DFT results

Formula; Symmetry; Method; Remark; Result
Mn4Cu2Ga2N; P4/mmm; r2SCAN; metallic, and in good metals electrons carry most of the heat; "K/G 1.75; longitudinal acoustic velocity 4.98 km/s; vt 2.84 km/s; mean sound velocity vm 3.15 km/s; Debye temperature (ΘD) 401 K; minimum lattice contribution to the thermal conductivity 1.1 W m⁻¹ K⁻¹"
Ba2IrSnN; P4/mmm; r2SCAN+rVV10; -; "reflectance at a wavelength of 450 nm 38 %; reflectance at a wavelength of 550 nm 48 %; reflectance at a wavelength of 633 nm 48 %; reflectance at a wavelength of 650 nm 50 %"
Nb2B3; Cmcm; r2SCAN; -; "ε2^inter(3 eV) 14; ε2^inter(5 eV) 12"
PbMgIn2Br6; R3; r2SCAN+rVV10; -; V/N 33 Å³/atom